Computed values

At the r2SCAN meta-GGA level, a Ga atom (bonded to 4 O; 3.43 Å from the defect) at interstitial H (charge +1; as a hydroxyl; nearest metals Ga at 2.3 Å, Ga at 2.6 Å, Ga at 2.8 Å, Ga at 2.8 Å and Ga at 2.8 Å) in non-crystalline In-Ga oxide of metal composition In:Ga = 1:5 (remark: such values missed their lab check; a learned potential made the glass) shows a ⁷¹Ga quadrupole coupling C_Q (eQV_zz/h) of 12.8 MHz and a quadrupolar asymmetry of 0.64.
At the LAK on r2SCAN geometries level, a Ga atom (bonded to 5 O; 3.46 Å from the defect) at an O vacancy holding one H (charge -1; as H on metal; the missing O was bonded to 3 Ga; nearest metals Ga at 1.8 Å, Ga at 1.8 Å, Ga at 2.5 Å, Ga at 3.4 Å and Ga at 3.7 Å) in non-crystalline Ga-Zn oxide of metal composition Ga:Zn = 5:1 (remark: such values missed their lab check; a learned potential made the glass; metals trap two of the electrons) shows a ⁷¹Ga quadrupole coupling C_Q (eQV_zz/h) of -12.1 MHz.